Calculated properties

formula	symmetry	system	functional	remark	result	observed
Ca4SnBi	P4mm	same cell size and shape as Ca4AlBi	WC	-	N(E) within ~0.2 eV of E<sub>F</sub> 0.767 states/eV per atom	-
potassium lithium tantalum sulfide (KLiTa<sub>2</sub>S<sub>6</sub>)	R3, #146	-	MACE-MPA-0 (machine-learned potential)	-	lowest q = 0 optical phonon frequency ν<sub>opt</sub> (minus sign if imaginary) -25.99 1/cm	-
SnGe<sub>2</sub>Si<sub>3</sub>N<sub>8</sub>	Pm, #6	at 5 GPa	r²SCAN	doubtful	hole eff. mass (directional harmonic avg.) 1.776 m_e	-
CdZnSSe	Pmc2<sub>1</sub>, #26	uniaxial strain ε = +1.2% along [010]	PBEsol	-	largest Cd–ligand distance in the first coordination shell 2.613 Å; strain averaged over the two transverse directions -0.406 %	-
titanium sulfide (TiS<sub>2</sub>)	-	sheet	PBE	doubtful: it includes the strain energy of another functional's geometry	E<sub>f</sub> -1.29 eV per atom	-
B1 SrO	-	-	HSE06@PBE	-	calculated smallest valence-to-conduction band gap at the same k-point 5.113 eV	smallest direct gap = 5.79 eV (NaCl type, single crystal, 2 K, direct gap at X point)
indium bismuth iron oxide (InBiFe<sub>2</sub>O<sub>6</sub>)	R3, #146	-	RPBE	-	E<sub>f</sub> -1.15 eV per atom	-
ZrHf<sub>2</sub>C<sub>2</sub>Si	P3m1, #156	-3.6% biaxial strain parallel to (0001)	PBE	-	N(E) within ~0.2 eV of E<sub>F</sub> 0.259 states/eV per atom	-
ordered Ta<sub>0.5</sub>Nb<sub>0.5</sub>W<sub>2</sub>	F-43m, #216	-	r²SCAN	doubtful: it includes the strain energy of another functional's geometry	E<sub>f</sub> 0.08 eV per atom	-
titanium niobium oxide (Ti<sub>3</sub>NbO<sub>8</sub>)	P2/m, #10	+3% biaxial strain in (100), no Poisson relaxation	PBE	doubtful	N(E) within ~0.4 eV of E<sub>F</sub> 0.395 states/eV per atom	-
PbGe<sub>2</sub>C<sub>3</sub>	P3m1, #156	-	PBEsol	-	elastic modulus C<sub>13</sub> 56.15 GPa; elastic modulus C<sub>33</sub> 350.8 GPa; elastic modulus C<sub>44</sub> 88.92 GPa; Hill-averaged Poisson ratio 0.211; speed of sound (longitudinal, polycrystalline) 6.059 km s⁻¹; isotropic aggregate V<sub>S</sub> 3.665 km s⁻¹	-
hafnium titanium oxide (HfTi<sub>2</sub>O<sub>6</sub>)	C2, #5	-	MACE-MPA-0 (machine-learned potential)	-	volume 20.6 Å³/atom	-
In<sub>3</sub>PAs<sub>2</sub>	Imm2, #44	-	GFN1-xTB (tight binding)	-	bulk modulus 58 GPa	-
cadmium zinc oxide (Cd<sub>5</sub>ZnO<sub>6</sub>)	P-3m1, #164	+4.5% biaxial strain parallel to (0001)	PBEsol	-	total energy per atom referenced to zero strain 29.51 meV atom⁻¹; average of the two in-plane principal stresses (tension taken as positive) 8.258 GPa	-
Ta<sub>2</sub>Nb<sub>2</sub>AsN<sub>3</sub>	C2, #5	-	PET-OMAD-S (machine-learned potential)	-	E<sub>f</sub> -0.78 eV per atom	-
HfNbO4	#88	-	PBEsol	-	relative energy E<sub>rel</sub> (reference: P-4m2 structure) 6.55 meV atom⁻¹	-
Ge<sub>2</sub>Ga<sub>2</sub>Te<sub>5</sub>	P-3m1, #164	-	BLYP	-	calculated energy band gap 0.00 eV	-
RbBr	Pm-3m	-2% biaxial strain in the (001) plane	LDA	-	mass density 4.528 g/cm3; nearest-neighbor distance averaged over all atoms 3.403 Å; smallest first-neighbour distance of rubidium 3.403 Å; largest Rb–ligand distance in the first coordination shell 3.403 Å; strain along the (001) plane normal 1.147 %	unstrained RbBr (cubic, Fm-3m): density = 3.35 g/cm³ (298 K)
intermetallic Pr<sub>3</sub>Co<sub>4</sub>Al<sub>4</sub>	Cmcm, #63	-	PBE	-	unit-cell edge length a 10.71 Å; unit-cell parameter b 7.480 Å; unit-cell parameter c 10.42 Å	-
potassium silver bromide (KAgBr<sub>3</sub>)	R3c, #161	-	LAK	doubtful: it includes the strain energy of another functional's geometry	E<sub>f</sub> -1.17 eV per atom	-
intermetallic Er<sub>3</sub>Y<sub>7</sub>FeIn<sub>3</sub>	P6<sub>3</sub>/mmc, #194	-	PBE	-	unit-cell edge length a 9.694 Å; unit-cell parameter c 9.666 Å	-
strontium hafnium titanium oxide (Sr<sub>2</sub>HfTiO<sub>6</sub>)	P4/mmm, #123	-	WC	doubtful: it includes the strain energy of another functional's geometry	E<sub>f</sub> -3.32 eV per atom	-
hafnium tantalum aluminum carbide (HfTaAl<sub>3</sub>C<sub>4</sub>)	P-6m2, #187	uniaxial strain ε = -1.6% along [1-100]	PBEsol	-	volume 11.2 Å³/atom	-
magnesium hafnium titanium oxide (Mg<sub>2</sub>HfTiO<sub>6</sub>)	Fm-3m, #225	-	AM05	doubtful	hole eff. mass (directional harmonic avg.) 1.508 m_e	-
K<sub>2</sub>Au<sub>2</sub>I<sub>3</sub>Cl<sub>3</sub>	Fmm2, #42	-	PET-MAD-S 1.6+D3(BJ) (machine-learned potential)	-	volume 33.2 Å³/atom	-
hafnium zirconium titanium nitride (Hf<sub>3</sub>ZrTi<sub>2</sub>N<sub>6</sub>)	P-1, #2	-1.6% biaxial strain parallel to (001)	PET-OMat-S (machine-learned potential)	-	volume 10.9 Å³/atom	-
intermetallic FeNi<sub>2</sub>	I4/mmm, #139	at the lattice parameters of PtNi<sub>2</sub>	PBEsol	-	nearest-neighbor distance averaged over all atoms 2.537 Å; average distance from the Fe site to its 12 nearest neighbors 2.574 Å	-
intermetallic TiWRuAl<sub>2</sub>	I4mm, #107	uniaxial strain ε = -1% along [100]	PBEsol	-	N(E) within ~0.2 eV of E<sub>F</sub> 0.726 states/eV per atom; uniaxial stress (tension positive) -0.938 GPa	-
ordered AlSe<sub>0.5</sub>S<sub>0.5</sub>	-	sheet, biaxial strain ε<sub>∥</sub> = +2%	HSE06@PBE	doubtful	ionisation energy 6.48 eV	-
ST12 Ge	-	[110] axis strained by +1.5%, remaining dimensions unchanged	PBE	-	nearest-neighbor distance averaged over all atoms 2.530 Å; smallest first-neighbour distance of germanium 2.529 Å; largest Ge–ligand distance in the first coordination shell 2.561 Å	-
intermetallic PtNi<sub>5</sub>	P2/m, #10	uniaxial strain ε = +0.75% along [010]	PBE	-	N(E) within ~0.2 eV of E<sub>F</sub> 1.666 states/eV per atom; spin polarization near the Fermi level -74.56 %; maximum site-projected spin moment 0.716 Bohr magnetons; total energy per atom referenced to zero strain 0.382 meV atom⁻¹; uniaxial stress (tension positive) 1.623 GPa	-
cadmium selenide (CdSe)	-	sheet	optB88-vdW	without LO-TO splitting	highest phonon wavenumber at q = 0 (without LO–TO splitting) 198 1/cm	-